Within DFT-LDA, SrCuNiAs2 in I-4m2 (remark: doubtful: it includes the strain energy of another functional's geometry) is found to have a formation energy of -0.59 eV atom⁻¹.